Calculated properties

PBEsol gives Li3RhLa4 (Pmm2, No. 25) (remark: without LO-TO splitting) a highest Γ-point phonon frequency of 362 cm-1. HSE06 gives Be5Hg2S7 (I-4m2, No. 119) (remark: without LO-TO splitting) a highest Γ-point phonon frequency of 637 cm-1. LDA predicts that Sn2TiSSe5 (P3m1) (remark: without LO-TO splitting) has a highest Γ-point phonon frequency of 291 cm-1. HSE06 predicts that CrMo6V (Cmmm, No. 65) (remark: without LO-TO splitting) has a highest Γ-point phonon frequency of 301 cm-1.